Calculated properties

[hybrid DFT (HSE06)] Ga6Fe6Hf [Immm], neutral Ga-site vacancy (VGa) (site 1 of 3), 26-atom supercell, referenced to the pure elements (remark: doubtful: it includes the strain energy of another functional's geometry): formation energy = 2.04 eV
[GAM] FeZrBa2O6 [I4/mmm], neutral O-site vacancy (VO), 30-atom supercell, referenced to the pure elements (remark: doubtful: it includes the strain energy of another functional's geometry): formation energy = 1.03 eV
[SCAN+rVV10] YRb2CsI6 [R3], neutral Cs-on-Rb antisite defect (CsRb) (site 2 of 2), 30-atom supercell, referenced to the pure elements (remark: doubtful: it includes the strain energy of another functional's geometry): formation energy = -0.21 eV
[r2SCAN+rVV10] V2FeAg2RbO8 [P-3], neutral native Fe interstitial (Fe_{i}), 42-atom supercell, referenced to the pure elements (remark: not the ground state; doubtful: it includes the strain energy of another functional's geometry): formation energy = 1.42 eV
[DFT (r2SCAN)] AlGa3P3Sb [Pmm2], neutral Al-on-Sb antisite defect (AlSb), 32-atom supercell, referenced to the pure elements (remark: doubtful): formation energy = 1.24 eV
[hybrid DFT (HSE06)] Sc2Ba2Sb2P [I4/mmm], neutral P-on-Sb antisite defect (PSb), 35-atom supercell, referenced to the pure elements (remark: doubtful: it includes the strain energy of another functional's geometry): formation energy = 0.41 eV
[DFT (PBEsol)] Cd5ZnSeTe5 [Cm], neutral Cu interstitial, 36-atom cell, from the pure elements: formation energy = 1.51 eV
[DFT (r2SCAN)] GaPt2Mg [P4/mmm], neutral Mg-on-Pt antisite defect (MgPt), 32-atom supercell, referenced to the pure elements: formation energy = 1.44 eV
[SevenNet-l3i5 (machine-learned potential)] Cu3Ni4Co [P2/m], neutral N in an interstitial position (N_{i}), 32-atom supercell, referenced to the pure elements: formation energy = 0.29 eV
[DFT (PBEsol)] Sn2BaCs2S4 [C2/m], neutral Cs-site vacancy (VCs), 27-atom supercell, referenced to the pure elements: formation energy = 2.16 eV
[MACE-MPA-0 (machine-learned potential)] pyrochlore gadolinium iridate, neutral Ir-site vacancy (VIr), 44-atom supercell, referenced to the pure elements: formation energy = 3.26 eV
[r2SCAN+rVV10] YMnSi [Pnma], neutral Si-on-Mn antisite, 24-atom cell, from the pure elements (remark: doubtful: it includes the strain energy of another functional's geometry): formation energy = 0.42 eV
[rMS-RPBEl] SnSi3C2Ge2 [P3m1], neutral Ge-on-Si antisite (site 1 of 6), 48-atom cell, from the pure elements (remark: doubtful: it includes the strain energy of another functional's geometry): formation energy = 0.47 eV
[PET-OMAD-S (machine-learned potential)] Ga3In3N4As2 [Cm], neutral In-site vacancy (VIn) (next to 1 N), 36-atom supercell, referenced to the pure elements: formation energy = -0.07 eV
[DFT (PBEsol)] Ga8PAs4Sb3 [R3m], neutral Ga-site vacancy (VGa) (site 7 of 8), 48-atom supercell, referenced to the pure elements (remark: doubtful): formation energy = 3.30 eV
[DFT (PBEsol)] Zr2WMoC4 [P2/m], neutral Zr-on-Mo antisite, 32-atom cell, from the pure elements: formation energy = -1.54 eV
[DFT (r2SCAN)] Sc4Ir2Pt [R-3m], neutral Ir vacancy, 28-atom cell, from the pure elements: formation energy = 3.10 eV
[rVV10] Mn2SCl2 [C2/m], neutral Mn-site vacancy (VMn), 30-atom supercell, referenced to the pure elements: formation energy = 1.14 eV
[DFT (PBEsol)] Y3Zr2N4 [P-3m1], neutral N vacancy (site 2 of 2), 36-atom cell, from the pure elements: formation energy = 3.86 eV
[DFT (PBEsol)] In2CuNiPd [P3m1], neutral Ni-site vacancy (VNi), 30-atom supercell, referenced to the pure elements: formation energy = 0.00 eV
[DFT (r2SCAN)] PtIrMo6 [Pm-3], neutral Ir-site vacancy (VIr), 32-atom supercell, referenced to the pure elements: formation energy = 3.17 eV
[r2SCAN-L] Ga2In4Te3Se3 [P3m1], neutral Se-site vacancy (VSe) (site 1 of 3), 36-atom supercell, referenced to the pure elements (remark: doubtful: it includes the strain energy of another functional's geometry): formation energy = 2.56 eV
[optPBE-vdW] Sn3Ge2Si2 [P1], neutral Sn-site vacancy (VSn) (next to 1 Ge and 3 Sn), 28-atom supercell, referenced to the pure elements (remark: doubtful: it includes the strain energy of another functional's geometry): formation energy = 0.35 eV
[DFT (r2SCAN)] zinc-blende gallium antimonide, neutral Ar in an interstitial position (Ar_{i}), antimony-rich, 32 atoms/cell: formation energy = 3.31 eV